DFT results

Rb2KTcO4 (I-4, #82)
functional: r2SCAN
ΔEf: -1.70 eV atom⁻¹

BaSrIn2Cl6 (R3, #146)
functional: r2SCAN+rVV10
Sr quadrupolar coupling magnitude: 29.3 MHz
position of the highest-frequency peak in the strontium NQR spectrum: 4.89 MHz

Pr12Pt7In (I4/mcm, #140)
functional: r2SCAN
electric field gradient Vzz at In: 11.2 ×10²¹ V/m²
quadrupole asymmetry parameter for indium: 0.00
In quadrupolar coupling magnitude: 209 MHz
position of the highest-frequency peak in the indium NQR spectrum: 34.9 MHz

NaAg2CeCl8 (P2/m)
functional: r2SCAN+rVV10 shifted to the HSE06 gap
theoretical blueshift of the absorption onset from the bandgap: 0.16 eV
photon energy hν at the 10 per micron onset of direct absorption: 0.47 eV
589 nm absorption coefficient due to k-conserving transitions: 22 per μm
ideal solar conversion efficiency of a 0.5 micron thick PV cell without phonon-assisted absorption: 4.4 %

SrMgCu (C2/m, #12)
functional: r2SCAN
dNN(Cu–Cu): 2.50 Å
minimum magnesium–copper bond distance d_min: 2.68 Å
minimum strontium–copper bond distance d_min: 3.05 Å

Ba6Sr3Zn (P21/m, #11)
functional: r2SCAN
minimum strontium–zinc bond distance d_min: 3.42 Å
minimum barium–zinc bond distance d_min: 3.51 Å
minimum barium–strontium bond distance d_min: 4.01 Å
dNN(Ba–Ba): 4.15 Å

Sc4PtIn3 (P4/mmm, #123)
functional: r2SCAN
B0: 80 GPa

Cs2KSc3F12 (R-3m, #166)
functional: r2SCAN shifted to the HSE06 gap
photon energy hν at the 1 per micron onset of direct absorption: 8.98 eV
theoretical blueshift of the absorption onset from the bandgap: 0.14 eV
photon energy hν at the 10 per micron onset of direct absorption: 9.27 eV
589 nm absorption coefficient due to k-conserving transitions: 0.00 per μm
ideal solar conversion efficiency of a 0.5 micron thick PV cell without phonon-assisted absorption: 0.0 %

K5HCl4 (R-3m)
functional: r2SCAN+rVV10
CBM effective mass: 0.48 m0

K2V3Br8 (C2/m, #12)
functional: r2SCAN+U+rVV10
me*[010]: 1.6 m0
electron mass 9° off the ab-plane normal: 10 m0
electron effective mass along a direction 9° from [100]: 20 m0

HfNbRu2 (P4/mmm)
functional: r2SCAN
minimum niobium–ruthenium bond distance d_min: 2.76 Å
minimum hafnium–ruthenium bond distance d_min: 2.77 Å

C13H11FeNO (P-1, #2)
functional: r2SCAN+rVV10
electron effective mass me* (4° off the b-axis): 3.5 m0
me* (31° from a*): 30 m0
electron effective mass at 12° from [10−1]: 45 m0

Cs2RbGe2Br7 (C2/m, #12)
functional: r2SCAN+rVV10
4p-projected electron count per Ge site in the occupied bands: 1.7
4p-projected electron count per Br site in the occupied bands: 5.5
Br 4p-band center vs. VBM (occupied states): -2.96 eV

BaLa2ZnO5 (I4/mcm, #140)
functional: r2SCAN
B0: 118 GPa

La2RuIrB2N2 (P-4m2, #115)
functional: r2SCAN
interband part of Im ε(ω) at a photon energy of 3 eV: 10
interband part of Im ε(ω) at a photon energy of 5 eV: 6.5

SrMg4Ga2 (Cmmm, #65)
functional: r2SCAN
theoretical Eg: 0.00 eV

K2GeCl4F2 (C2/m, #12)
functional: r2SCAN shifted to the HSE06 gap
photon energy hν at the 1 per micron onset of direct absorption: 5.27 eV
theoretical blueshift of the absorption onset from the bandgap: 0.70 eV
photon energy hν at the 10 per micron onset of direct absorption: 5.74 eV
589 nm absorption coefficient due to k-conserving transitions: 0.00 per μm
ideal solar conversion efficiency of a 0.5 micron thick PV cell without phonon-assisted absorption: 0.0 %

Sr3Ag2In (P4/mmm, #123)
functional: r2SCAN
ΔEf: -0.33 eV atom⁻¹

LaWON2 (P21/c)
functional: r2SCAN
elastic shear modulus: 104 GPa
tensile modulus: 270 GPa
Poisson ratio (ν): 0.30
crystal density: 9.57 g cm⁻³
inverse volume compressibility: 225 GPa
Ranganathan–Ostoja-Starzewski anisotropy index: 0.10

Sm3SbO7 (Cmcm)
functional: r2SCAN
ΔEf: -3.17 eV atom⁻¹

MgCu4P2 (R-3m, #166)
functional: r2SCAN
B0: 107 GPa

CH2N4O (P41212)
functional: r2SCAN+rVV10
mean Bader basin volume V_Bader of C: 3.9 Å^3
mean Bader basin volume V_Bader of H: 2.2 Å^3
mean Bader basin volume V_Bader of O: 17.8 Å^3
mean Bader basin volume V_Bader of N: 13.1 Å^3

VMo7 (R-3m, #166)
functional: r2SCAN
interband part of Im ε(ω) at a photon energy of 0.5 eV: 29
interband part of Im ε(ω) at a photon energy of 0.75 eV: 24
interband part of Im ε(ω) at a photon energy of 1 eV: 27
interband part of Im ε(ω) at a photon energy of 1.25 eV: 31
interband part of Im ε(ω) at a photon energy of 1.5 eV: 34
interband part of Im ε(ω) at a photon energy of 2 eV: 28

NiAl2GeO6 (R3)
functional: r2SCAN+U
electric field gradient Vzz at Ni: 0.081 ×10²¹ V/m²
quadrupole asymmetry parameter for nickel: 0.00
Ni quadrupolar coupling magnitude: 0.319 MHz
position of the highest-frequency peak in the nickel NQR spectrum: 0.159 MHz
electric field gradient Vzz at Ge: 1.28 ×10²¹ V/m²
quadrupole asymmetry parameter for germanium: 0.00

CsCaVO4 (P21/m, #11)
functional: r2SCAN
volume: 18.7 Å3/atom

Y4Co2Ga5 (P2/m, #10)
functional: r2SCAN
elastic stiffness constant C46: -0.2 GPa

BaMg6Au4 (P-6m2)
functional: r2SCAN
colour parameter L*: 89
color coordinate a*: -4
b* (CIELAB color): 4
CIE 1976 a,b chroma: 6

zircon-type TbPO4
functional: r2SCAN shifted to the HSE06 gap
remark: 4f levels left out
photon energy hν at the 1 per micron onset of direct absorption: 8.00 eV
theoretical blueshift of the absorption onset from the bandgap: 0.12 eV
photon energy hν at the 10 per micron onset of direct absorption: 8.22 eV
589 nm absorption coefficient due to k-conserving transitions: 0.00 per μm
ideal solar conversion efficiency of a 0.5 micron thick PV cell without phonon-assisted absorption: 0.0 %

C12H8N2O4S3 (P21212, #18)
functional: r2SCAN+rVV10
average Bader charge of C: 0.03 e
average Bader charge of H: 0.10 e
average Bader charge of O: -0.50 e
average Bader charge of N: 0.31 e
average Bader charge of S: 0.09 e

C6H3Br3N2 (Pca21, #29)
functional: r2SCAN+rVV10
2p-projected electron count per C site in the occupied bands: 2.6
C 2p-band center vs. VBM (occupied states): -5.01 eV
1s-projected electron count per H site in the occupied bands: 0.6
H 1s-band center vs. VBM (occupied states): -6.94 eV
2p-projected electron count per N site in the occupied bands: 3.3
N 2p-band center vs. VBM (occupied states): -5.03 eV

CsMn4As3 (P4/mmm, #123)
functional: r2SCAN
ΔEf: -0.59 eV atom⁻¹

LaCu2 (I41/amd)
functional: r2SCAN
ΔEf: -0.18 eV atom⁻¹